Calculated properties

tetragonal BaAl₂ZrO₆ (P4/mmm, No. 123) by DFT-PBEsol => elastic constant C33 354.5 GPa, elastic constant C44 145.6 GPa
trigonal Cu₂ScAlO₄ (P-3m1, No. 164) by DFT-PBE => elastic constant C33 434.5 GPa, elastic constant C44 26.74 GPa, Poisson's ratio (Voigt–Reuss–Hill average) 0.335, polycrystalline P-wave velocity 6.850 km/s, aggregate shear-wave velocity V_S 3.416 km/s, Debye temperature (elastic) 502.7 K
MoSn2 (P6222) by DFT-PBEsol => elastic constant C33 276.4 GPa, elastic constant C44 74.13 GPa, Poisson's ratio (Voigt–Reuss–Hill average) 0.257, polycrystalline P-wave velocity 5.045 km/s, aggregate shear-wave velocity V_S 2.887 km/s, Debye temperature (elastic) 357.1 K
Cs2IBr (P4/mmm) by PBE+D3 => elastic constant C33 23.76 GPa, elastic constant C44 5.60 GPa